Calculations on Zn4Pd3AgBa2 (C222) with r²SCAN+SOC (remark: doubtful: it includes the strain energy of another functional's geometry) yield an E_f of -0.4 eV/atom.
Calculations on Ga3FeMn2 (P4/mmm) with r2SCAN meta-GGA yield an E_f of -0.2 eV/atom.
With SCAN, we obtain for Au8TaZr (Cmmm) (remark: doubtful: it includes the strain energy of another functional's geometry) an E_f of -0.2 eV/atom.
With HSE06+D3(BJ), we obtain for C22H32S4 (P-1) (remark: doubtful: it includes the strain energy of another functional's geometry) an E_f of -0.1 eV/atom.
Calculations on ZnCu2GeS4 (Ama2) with PET-MAD-S 1.6 (machine-learned potential) yield an E_f of -0.5 eV/atom.
Calculations on CuSbSeTe (R-3m) with rev-vdW-DF2 yield an E_f of -0.1 eV/atom.
Calculations on Ca2MgNi4In3 (P-4m2) with r2SCAN meta-GGA yield an E_f of -0.2 eV/atom.
With PET-OMat-S (machine-learned potential), we obtain for CoAgPtNiAl4 (Pmmm) an E_f of -0.6 eV/atom.
With DFT (PBEsol), we obtain for TlCs3F4 (R3m) an E_f of -2.4 eV/atom.
Calculations on Nb2VC (P63/mmc) with SevenNet-l3i5 (machine-learned potential) yield an E_f of -0.1 eV/atom.
With DFT (PBEsol), we obtain for CaC4O4 (I41/amd) an E_f of -1.2 eV/atom.
With BEEF-vdW, we obtain for Ni3Co3Ge2Si4 (Pm) (remark: doubtful: it includes the strain energy of another functional's geometry) an E_f of -0.3 eV/atom.